Computed values

Within r2SCAN on HSE06 geometries, Si_Ga-V_Ga in GaP (defect charge 0, total spin 1, approximate point group Cs) is found to have a net spin on all the Ga atoms of 0.16 electrons, a net spin on all the P atoms of 1.84 electrons and a net spin on all the Si atoms of 0.00 electrons.
Within DD-PBE0 on HSE06 geometries, Ir_Ga in GaN (defect charge 0, total spin 1, approximate point group Cs) is found to have a net spin on all the Ga atoms of 0.13 electrons, a net spin on all the Ir atoms of 1.22 electrons and a net spin on all the N atoms of 0.65 electrons.
Within DD-PBE0 on HSE06 geometries, Mg_Ga-Si_Ga in β-Ga2O3 [C2/m] (S = 1/2 center of charge +1 and roughly C1 symmetry, on one Ga site coordinated by 4 O at 1.84 Å on average and another by 6 O at 2.00 Å on average) is found to have a net spin on all the Ga atoms of -0.01 electrons, a net spin on all the Mg atoms of 0.00 electrons, a net spin on all the O atoms of 1.02 electrons and a net spin on all the Si atoms of 0.00 electrons.